DFT results

Formula  Case  Method  Remark  Isotropic part of the ¹³⁹La hyperfine tensor [MHz]  Lanthanum-139 axial hyperfine parameter b (with A∥ = a + 2b) [MHz]
hexagonal La₂O₃  substitutional Si on the La site adjacent to a native O interstitial, charge 0, spin 1/2, about C1 symmetry, nucleus: La with 8 O at 2.40 to 2.80 Å, 2.79 Å from the atom with the most spin, mean of 2 alike  r2SCAN on HSE06 geometries  this charge is never the stable one; the isotropic part lacks core polarization  -19.2  -1.48